Calculated properties

Q: What does LDA give for 1T-hafnium disulphide [P-3m1] (-0.75% equibiaxial strain in (0001))?
A: The average volume per atom is 20.6 Å^3/atom.